Calculated properties

Q: What does PBEsol give for a Pb monomer on Ru(10-10)?
A: The nearest-neighbor Ru distance at the saddle point of the minimum-barrier hop is 2.67 angstrom, the transition-state height above the clean surface's topmost atom, for the lowest-barrier hop is 1.87 angstrom, the net atomic charge from Bader analysis at the saddle of the easiest hop is 0.31 e and the magnitude of the Hirshfeld atomic spin population N↑ − N↓ of the adatom at the easiest hop's saddle point is 0.00 μ_B.